{"formula": "aqueous [Ag(S2O3)2]³⁻ ion", "case": "linear, singlet, ligand bound by 2 S; ligand, in any protonation state: thiosulfate", "xc": "ωB97M-V/SMD//B3LYP-D4 with no outer waters", "Wiberg bond order from Ag to the ligand's S": 0.37}